Within HSE06 (partly with r2SCAN force constants) + T-matrix and Boltzmann transport, Sc substituting for Si in 3C-SiC (charge -1, no free-carrier scattering) (remark: the same calculation in r2SCAN missed its lab check on dopants that give free carriers; the defect's scattering is probably a little low; may not be converged in the phonon mesh; from a small supercell, whose images affect the defect strongly) is found to have a threshold defect concentration (lowering the lattice thermal conductivity at 300 K by 10%) of 3.8e+18 cm⁻³ and a threshold defect concentration (lowering the lattice thermal conductivity at 300 K by 50%) of 9.1e+19 cm⁻³.